Simulation summary

r2SCAN gives Zn2LaCa2 [P4/mbm, tetragonal] an EFG tensor eigenvalue V_zz for Ca of -1.17 ×10²¹ V/m², a η of the EFG at Ca of 0.94, a Ca NQCC (absolute value) of 1.15 MHz, a highest Ca NQR frequency of 0.223 MHz, an EFG tensor eigenvalue V_zz for La of 4.96 ×10²¹ V/m² and a η of the EFG at La of 0.00.
r2SCAN predicts that HfBa2OS3 [Immm, orthorhombic] has a hydrostatic pressure coefficient of the energy gap of -15.8 meV/GPa, a calculated ∂E_g/∂(ln V) of 1.15 eV, a calculated slope of the minimum direct gap vs. ln(V/V_0) of 1.15 eV and a modulus of hydrostatic compression of 72.8 GPa.
r2SCAN predicts that SrCaCuGe2Si [Fmmm] has an electron occupation of the 3p subshell per silicon atom of 3.4 and an occupied Si 3p band center relative to the Fermi level of -2.89 eV.
r2SCAN gives Rh2ScAc3O9 [P-3m1, trigonal] a density of states effective mass for electrons of 5.0 m_e, a conduction band effective density of states N_c at 300 K of 2.8e+20 cm⁻³, an E_CB2 − E_CB1 of 0.00 eV, a hole effective mass of 3.3 m_e, a valence-band density-of-states effective mass of 11 m_e and an effective density of states in the valence band at 300 K of 9.3e+20 cm⁻³.
r²SCAN+rVV10 predicts that C30H44S4 [P-1, triclinic] has an electron effective mass m* of 15.00 m_e.
r²SCAN+rVV10 gives C2H8FN4O4P [Cc] an EFG tensor eigenvalue V_zz for P of 7.02 ×10²¹ V/m², a η of the EFG at P of 0.87, an EFG tensor eigenvalue V_zz for F of 16.6 ×10²¹ V/m² and a η of the EFG at F of 0.06.
r2SCAN gives Ba6RhPd3 [P21/c] a minimum barium–rhodium bond distance d_min of 2.99 Å and a minimum barium–palladium bond distance d_min of 3.11 Å.
r2SCAN gives ZrTiCoIr [F-43m] an absorption cross section per particle volume (C_abs/V) for a small sphere immersed in water, 400 to 700 nm of 9.7 μm²/μm³ and an absorption cross section per particle volume (C_abs/V) for a small sphere immersed in water, 700 to 1350 nm of 6.3 μm²/μm³.
r2SCAN gives Cs3NbH8 [Cm] a m_h* along b of 4.1 m_e, a hole effective mass perpendicular to the ab plane of 6.5 m_e and a m_h* (∥ a) of 39 m_e.
r2SCAN predicts that BaTiP2O8 [P-3m1, trigonal] has an elastic modulus c11 of 187 GPa, an elastic modulus c12 of 119 GPa, an elastic modulus c13 of 33.0 GPa, an elastic modulus c33 of 82.9 GPa, an elastic modulus c44 of 42.0 GPa and an elastic modulus c14 of -3.5 GPa.
r2SCAN predicts that MgCu2-type Al2La has a La 5d partial density of states at the Fermi level per eV per La atom of 0.79, a La 4f partial density of states at the Fermi level per eV per La atom of 0.096 and an Al 3p partial density of states at the Fermi level per eV per Al atom of 0.39.
r2SCAN predicts that ZnAu4Sc2Y [R-3m, rhombohedral] has an E_form of -0.75 eV per atom.
HSE06 gives CuLi2SiO4 [I-42m, tetragonal] a calculated smallest direct band-gap energy E_g,dir of 3.62 eV.
HSE06 predicts that CaV4O20P4 [P-1, triclinic] has a largest unsigned sphere-projected magnetic moment among vanadium sites of 0.77 Bohr magnetons.
r2SCAN predicts that Cu2MnSn3S8 [R-3m] has a mean net atomic charge of Cu from Bader analysis of 0.60 e, a mean net atomic charge of Mn from Bader analysis of 1.29 e, a mean net atomic charge of Sn from Bader analysis of 1.66 e and a mean net atomic charge of S from Bader analysis of -0.93 e.
r2SCAN predicts that AlCo5Fe2B2 [P4/mbm, tetragonal] has a Drude plasma energy ħΩ_p of 2.76 eV, an RMS Fermi velocity of 3.13 ×10⁵ m/s, a ρλ of 22.3 ×10⁻¹⁶ Ω m², a plasma frequency along the direction where it is lowest of 2.51 eV, a plasma frequency along the direction where it is highest of 3.20 eV and a ρ_0λ along the best axis of 16.1 ×10⁻¹⁶ Ω m².